Computed values

Compound  Case  Theory  Result
the second transition state in the aqueous cleavage of the Si-Sn bond of Si(OH)3-SnH3 (a cluster model of SiGeSn) by F⁻  3 further explicit waters, etchant at 1 mol/L, associative path; at this point: Si-Sn breaks  ωB97M-V/SMD//B3LYP-D4  Wiberg bond index of the Si–Sn bond to the leaving group 0.41; net atomic charge of the silicon centre from intrinsic atomic orbitals 1.82 e; IAO atomic charge on the departing Sn atom -0.04 e
TS2 for aqueous Si–Sn hydrolysis of SiF3-SnH3 (SiGeSn cluster model) by H2O  3 further explicit waters, in pure water, associative path; at this point: H transfer  ωB97M-V/SMD//B3LYP-D4  Wiberg bond index of the Si–Sn bond to the leaving group 0.87; net atomic charge of the silicon centre from intrinsic atomic orbitals 1.61 e; IAO atomic charge on the departing Sn atom 0.39 e
first transition state in the aqueous oxidation of the Si-Sn bond of SiH2(OH)-SnH3 (a cluster model of SiGeSn) by peracetic acid  3 further explicit waters, etchant at 1 mol/L, multistep oxidation; at this point: Si-O forms and 2 H transfers  ωB97M-V/SMD//B3LYP-D4  Wiberg bond index of the Si–Sn bond to the leaving group 0.87; net atomic charge of the silicon centre from intrinsic atomic orbitals 0.87 e; IAO atomic charge on the departing Sn atom 0.40 e; Wiberg bond order (WBO) of the forming silicon–oxygen bond 0.37
first transition state in the aqueous oxidation of the Si-Sn bond of SiF3-SnH3 (a cluster model of SiGeSn) by peracetic acid  3 further explicit waters, etchant at 1 mol/L, multistep oxidation; at this point: Si-O forms and 2 H transfers  ωB97M-V/SMD//B3LYP-D4  Wiberg bond index of the Si–Sn bond to the leaving group 0.88; net atomic charge of the silicon centre from intrinsic atomic orbitals 1.57 e; IAO atomic charge on the departing Sn atom 0.48 e; Wiberg bond order (WBO) of the forming silicon–oxygen bond 0.28
eighth transition state in the aqueous oxidation of the Si-Sn bond of SiF3-SnH3 (a cluster model of SiGeSn) by HO2⁻  3 further explicit waters, etchant at 1 mol/L, multistep oxidation; at this point: Sn-O forms, Si-Sn breaks and O-O breaks  ωB97M-V/SMD//B3LYP-D4  Wiberg bond index of the Si–Sn bond to the leaving group 0.57; net atomic charge of the silicon centre from intrinsic atomic orbitals 1.78 e; IAO atomic charge on the departing Sn atom 0.34 e
first intermediate in the aqueous cleavage of the Si-Sn bond of SiH3-SnH3 (a cluster model of SiGeSn) by F⁻  3 further explicit waters, etchant at 1 mol/L, associative path; at this point: adduct  ωB97M-V/SMD//B3LYP-D4  Wiberg bond index of the Si–Sn bond to the leaving group 0.52; net atomic charge of the silicon centre from intrinsic atomic orbitals 0.84 e; IAO atomic charge on the departing Sn atom 0.03 e; Si-F Wiberg bond order (new bond) 0.42
second transition state in the aqueous oxidation of the Si-Sn bond of SiF3-SnH3 (a cluster model of SiGeSn) by HO2⁻  3 further explicit waters, etchant at 1 mol/L, multistep oxidation; at this point: Si-Sn breaks  ωB97M-V/SMD//B3LYP-D4  Wiberg bond index of the Si–Sn bond to the leaving group 0.28; net atomic charge of the silicon centre from intrinsic atomic orbitals 2.00 e; IAO atomic charge on the departing Sn atom -0.11 e